DFT results

formula & space group & case & method & remark & vacuum work function [eV] \\
\hline
DyAl & - & (110)-oriented film, about 10 Å thick, with Lu for the outermost Dy & r²SCAN & - & 3.63 \\
BaPtAl2 & Cmcm & (001) surface, 3.7 Å film & HSE & doubtful & 3.10 \\
(1 1 0) tetragonal Sc$_5$Ag$_4$Al surface & P4/mmm & 7.2 Å film & HSE12 & - & 3.62 \\
Ta2MoCrN4 & P-6m2 & (11-20) surface, 4.2 Å film & HSE & - & 3.62 \\
Pb$_8$Te & - & (001)-oriented film, about 10 Å thick, with Sr for the outermost Pb & SG4 & - & 3.22 \\
Ti2Mn3Si & P63/mmc & (10-10) surface, 8.2 Å film & GGA-PBEsol & - & 4.39 \\
(1 1 0) tetragonal Hf$_2$NiAg$_3$ surface & P4mm & 9.7 Å film & DFT-LDA & - & 4.68 \\
(11$\bar{2}$0) hexagonal RuCo$_2$Ni surface & P$\bar{6}$m2 & 6.4 Å film & HSE & doubtful: the run may have ended in a false, metastable or unconverged electronic or spin state & 4.32 \\